Simulation summary

Compound & Symmetry & Theory & Remark & Pugh's ductility index (B/G) & Compressional wave velocity [km s⁻¹] & Transverse speed of sound [km s⁻¹] & Average elastic wave velocity vm [km s⁻¹] & θD [K] & Minimum phonon thermal conductivity [W/(m K)] & experimental value \\
\hline
monoclinic Hf4NiCuP2 & #6 & r2SCAN & metallic, and in good metals electrons carry most of the heat & 1.65 & 5.18 & 3.00 & 3.33 & 391 & 0.97 & - \\
tetragonal MnFeSi2 & #123 & r2SCAN & metallic, and in good metals electrons carry most of the heat & 2.08 & 7.70 & 4.17 & 4.65 & 634 & 1.9 & - \\
monoclinic BaAg2SiSe2S2 & #5 & r2SCAN+rVV10 & - & 2.48 & 3.69 & 1.89 & 2.12 & 218 & 0.50 & - \\
ZrRh5P & P4/mmm & r2SCAN & metallic, and in good metals electrons carry most of the heat & 2.22 & 6.04 & 3.21 & 3.59 & 436 & 1.2 & - \\
orthorhombic BaCuV2O7 & #62 & r2SCAN & - & 2.36 & 5.40 & 2.81 & 3.15 & 388 & 1.1 & - \\
coloradoite (HgTe) & - & r2SCAN+rVV10 & - & 3.26 & 2.79 & 1.30 & 1.46 & 134 & 0.28 & longitudinal speed of sound 2.76 km/s (298 K), Debye temperature 142 K (zinc blende, from elastic constants) \\
monoclinic BiInTeS2 & #11 & r2SCAN+rVV10 & - & 1.63 & 3.04 & 1.77 & 1.96 & 192 & 0.39 & - \\
Pd3Zn5 & Cmmm & r2SCAN & metallic, and in good metals electrons carry most of the heat & 3.20 & 4.57 & 2.15 & 2.42 & 299 & 0.85 & - \\
rhombohedral Mn3PSe8 & #166 & r2SCAN+rVV10 & - & 1.63 & 3.56 & 2.07 & 2.29 & 246 & 0.55 & - \\
triclinic NaYbP2S6 & #2 & r2SCAN & - & 1.84 & 3.72 & 2.09 & 2.32 & 245 & 0.55 & - \\
briartite (Cu2FeGeS4) & - & r2SCAN & - & 2.41 & 5.45 & 2.82 & 3.15 & 355 & 0.88 & - \\
monoclinic Fe6Al5 & #12 & r2SCAN & metallic, and in good metals electrons carry most of the heat & 1.80 & 6.65 & 3.76 & 4.18 & 529 & 1.4 & - \\